DFT-HSE06 predicts that a (100)-oriented surface of SrCuNiP₂ (I-4m2) (slab thickness = 10.0 Å) has a computed band gap Eg of 0.00 eV. DFT-HSE06 predicts that the (010) surface of MgRhSi2 (Cmcm) (17.9 Å film) has a computed band gap Eg of 0.00 eV. DFT-HSE06 predicts that ZrFe₃B₂ (P6/mmm) has a computed band gap Eg of 0.00 eV. DFT (LDA) gives HfTaNb4B8 (C2/m) a computed band gap Eg of 0.00 eV.